Computed values

Tc3Ge (P63/mmc) | r2SCAN (remark: the magnetic order is undecided) | magnetization M: 0.0 μ_B/atom
Co2NiPt (Cmcm) | r2SCAN | magnetization M: 1.3 μ_B/atom
Mn2Pd5Sn (Pbam) | r2SCAN | magnetization M: 0.0 μ_B/atom
Li2WSe4 (I-4) | r2SCAN+rVV10 | magnetization M: 0.0 μ_B/atom
RbTaVO5F (Cc) | r2SCAN | magnetization M: 0.0 μ_B/atom
hexagonal gallium(II) sulfide | HSE06+D3 | magnetization M: 0.0 μ_B/atom
Mg2GaAsN4 (I-4) | r2SCAN | magnetization M: 0.0 μ_B/atom
Bi3V3O11 (R-3) | r2SCAN | magnetization M: 0.1 μ_B/atom
WS2 (tungsten disulfide) (P63/mmc) | HSE06+D3 | magnetization M: 0.0 μ_B/atom
NaGa3(N3)N3 (Pmn21) | r2SCAN | magnetization M: 0.0 μ_B/atom
Cr3N (P6322) | PBEsol | magnetization M: 0.0 μ_B/atom
LaThSc2Sb4 (R-3m) | r2SCAN | magnetization M: 0.0 μ_B/atom
KAgAl2S4 (Pbca) | r2SCAN+rVV10 | magnetization M: 0.0 μ_B/atom
TiNb2V2O6 (Cmcm) | r2SCAN+U | magnetization M: 0.0 μ_B/atom
Ba2Nd7P6 (R-3m) | r2SCAN+rVV10 (remark: 4f moments left out) | magnetization M: 0.0 μ_B/atom
Mg2InO(OH)3 (P21/m) | HSEsol | magnetization M: 0.0 μ_B/atom
Cu2ZnGe5P8 (P-4) | r2SCAN+rVV10 | magnetization M: 0.0 μ_B/atom
InBO2 (R3c) | r2SCAN | magnetization M: 0.0 μ_B/atom
Mn3Ta2O8 (I41/a) | r2SCAN | magnetization M: 0.0 μ_B/atom
Ta4InSnB4 (P-6m2) | r2SCAN | magnetization M: 0.0 μ_B/atom
Sb12SiO20 (I23) | r2SCANh | magnetization M: 0.0 μ_B/atom
RuMo2Se4 (P-1) | r2SCAN+rVV10 | magnetization M: 0.0 μ_B/atom
Pt3HfO8 (P2/m) | r2SCAN | magnetization M: 0.0 μ_B/atom
ordered Hg0.25Zn0.75Se (Pmn21) | r2SCAN+rVV10 | magnetization M: 0.0 μ_B/atom
Sr4HfSb4 (P-43n) | r2SCAN+rVV10 | magnetization M: 0.0 μ_B/atom
In3SnSi4O14 (P2) | r2SCAN | magnetization M: 0.0 μ_B/atom
PtSbTe3 (R-3m) | r2SCAN+D4 | magnetization M: 0.0 μ_B/atom
Ag6SF2 (P-31m) | r2SCAN | magnetization M: 0.0 μ_B/atom
Mg2PtAg (Fm-3m) | r2SCAN+rVV10 | magnetization M: 0.0 μ_B/atom
Ho2Cu2In (P4/mbm) | r2SCAN (remark: 4f moments left out) | magnetization M: 0.0 μ_B/atom
Na3BiSe3 (Pnma) | r2SCAN+rVV10 | magnetization M: 0.0 μ_B/atom
Sc2TiO5 (Cm) | r2SCAN | magnetization M: 0.0 μ_B/atom